DFT results

1. F loss from MoF6* to give MoF5* and F* on the Si-terminated (112) facet of tetragonal-phase MoSi2 already covered by 9.7 F adatoms per nm², 1.24 nm² of surface per periodic cell: harmonic transition-state theory on RPBE//rev-vdW-DF2 (remark: the barrier may be too high, as the path starts above the reactants' lowest state; the surface itself rearranges; the layer rearranges into a higher form than its reference, and a lower one may exist; may include a further rebuilding of the surface; any barrier to entering the layer is left out) log10 of the reactive sticking coefficient at 300 °C, neglecting site blocking by the layer -15.7
2. e + POCl2 → Cl + POCl+ + 2e (dissociative ionization, gas phase): PBE0-D3(BJ)//ωB97X-D3(BJ) (remark: not checked against measurements) thermodynamic energy threshold E_thr at 0 K 12.76 eV
3. a free-standing (100) film of 8 cation layers cut from cubic (Fm-3m) HfO2, bare, held to its symmetry: HSE06 on r2SCAN+rVV10 geometries (remark: not checked against measurements; keeps its phase only while its symmetry is held; the k-mesh can miss a band edge) χ (bulk CBM, two-surface average) 3.55 eV
4. Pca2₁ Hf0.5Zr0.5O2 with 12.5% Sc on cation sites, compensated by vacancies on 3.12% of O sites, (111) thin film under +2% epitaxial strain, equal biaxial, one Hf14Zr14Sc4O62 SQS supercell, single-domain, Cartesian 1 along the longest lattice vector of the polar cell, 3 along +P with fluorite as the zero of polarization: r²SCAN (remark: not checked against measurements; the polar phase is strongly distorted; functionals disagree widely) effective thin-film piezoelectric coefficient d33,f (substrate-clamped, along the surface normal) 4.97 pm/V
5. Ti in place of one Nb atom in the top plane of the Nb(110) surface: BEEF-vdW on rescaled rev-vdW-DF2 geometries (remark: the same calculation in rev-vdW-DF2 missed its lab check on pure metals) Ti-for-Nb substitution energy vs. solid titanium and niobium -0.09 eV, ΔE_seg (this site minus the equivalent site at 4.6 Å depth) -0.17 eV
6. GeH⁺ + NH2 dissociation channel of isolated GeH(NH2)⁺: ωB97M-V//ωB97X-D3(BJ) (remark: not checked against measurements) energy change on dissociation at 0 K 2.72 eV
7. substrate-free alpha-Al2O3 film (R-3c corundum) with (01-12) orientation and 8 layers of cations, hkl relative to a 4.8 Å × 4.8 Å × 13.0 Å cell, unpassivated: r2SCAN on r2SCAN+rVV10 geometries (remark: not checked against measurements) surface formation energy (mean of both faces) 2.0 J/m2, energy relative to the bulk α (corundum, R-3c) phase 370.5 meV per cation, magnitude of the vacuum potential step across the slab 0.00 eV
8. W(C6H6)2/Si3H8 thermal ALD of WSi2 (W(C6H6)2 dosed first) on Si-terminated t-WSi2(112) (t = tetragonal), doses: 10 Pa for 2 s then 100 Pa for 10 s, with 5 s purges: a mean-field microkinetic model on optB88-vdW//rev-vdW-DF2 (worse than guessing on published processes) (remark: this model missed its lab check; the model has no sink for the precursor's carbon, so any that stays limits growth; saturation is unsure, as dense layers rebuild the surface; no growth of WSi2, with solid SiC favoured; that may be false, as this functional puts deposition too far uphill; the lack of growth may be false, as a ligand can't leave in the model) net number of Si atoms deposited per unit area per cycle at 100 °C 0.00 atoms/nm², net number of W atoms deposited per unit area per cycle at 100 °C 0.00 atoms/nm², net number of Si atoms deposited per unit area per cycle at 200 °C 0.00 atoms/nm², net number of W atoms deposited per unit area per cycle at 200 °C 0.00 atoms/nm²
9. gas-phase dissociation Mn(iPr-amd) → Mn + iPr-amd, iPr-amd: N,N'-diisopropylacetamidinato: PBE0-D3(BJ)//ωB97X-D3(BJ) (remark: not checked against measurements) BDE at 0 K 2.92 eV
10. wurtzite ZnO alloyed with Sr at 25% of the cation sites, stress-free, Zn36Sr12O48 SQS supercell, one configuration, monodomain: HSE06 (remark: the same calculation in r2SCAN+rVV10 missed its lab check; uncertain, as one strain is very soft) d33 20.6 pm/V, d31 -10.0 pm/V, d15 -15.1 pm/V
11. gaseous CrO3, name: chromium trioxide: PBE0-D3(BJ)//ωB97X-D3(BJ) (remark: the double hybrid and the other functionals disagree) ionization energy (adiabatic) 11.32 eV
12. cubic copper (space group #225), uniaxial tension along [111] superimposed on a constant hydrostatic pressure of 8 GPa, other stress components relaxed, stress and strain relative to the hydrostatic state: r²SCAN (remark: past the first instability in r2SCAN) enthalpy per atom at 12.5% tensile strain relative to zero strain 117.8 meV/atom, enthalpy per atom at 15% tensile strain relative to zero strain 160.4 meV/atom, enthalpy per atom at 17.5% tensile strain relative to zero strain 206.2 meV/atom, enthalpy per atom at 20% tensile strain relative to zero strain 254.3 meV/atom, enthalpy per atom at 22.5% tensile strain relative to zero strain 303.8 meV/atom, enthalpy per atom at 25% tensile strain relative to zero strain 353.6 meV/atom
13. Pca2₁ Hf0.5Zr0.5O2 with 18.8% Fe on cation sites, compensated by vacancies on 4.69% of O sites, stress-free, single Hf13Zr13Fe6O61 special quasirandom structure, collective polarization reversal through the Pbcm intermediate with oxygen crossing the cation planes: HSE06 on r2SCAN+rVV10 geometries (remark: not checked against measurements; an electronic state is unsure) ferroelectric switching barrier 168.2 meV per formula unit
14. gaseous AlH(NH2)2, name: diamidohydridoaluminium: PBE0-D3(BJ)//ωB97X-D3(BJ) vertical ionization energy 9.09 eV
15. elementary step Ta(CH3)3Cl* + * → Ta(CH3)2Cl* + CH3* on Al-terminated Al3Ta(110): optB88-vdW//rev-vdW-DF2 (remark: this method puts whole depositions too far uphill) ΔE of reaction with adsorbates at infinite separation 0.14 eV
16. gas-phase protolysis Rh(acac)3 + CH3OH → Rh(CH3O)(acac)2 + Hacac, Hacac: acetylacetone (enol), acac: acetylacetonate: ωB97M-V//ωB97X-D3(BJ) (remark: this method missed its lab check on transition metals' reaction enthalpies) ΔrH(298 K) 148.4 kJ mol⁻¹, ΔG_rxn (100 °C, 1 bar) 131.1 kJ mol⁻¹, ΔG_rxn (200 °C, 1 bar) 125.9 kJ mol⁻¹, ΔG_rxn (300 °C, 1 bar) 120.7 kJ mol⁻¹, ΔG_rxn (400 °C, 1 bar) 115.3 kJ mol⁻¹